Simulation summary

formula	symmetry	system	theory	result
MgMnSi	No. 129	neutral manganese vacancy, 24-atom cell	GGA-PBEsol	density of states within about 0.4 eV of the Fermi level 0.569 states/eV per atom; spin polarisation near the Fermi level 3.21 %; net spin moment of the cell 11.13 μB; largest spin moment on one atom 2.147 μB
ordered Ge1.5Si5.5C	No. 1	-	HSE	density of states within about 0.4 eV of the Fermi level 0.051 states/eV per atom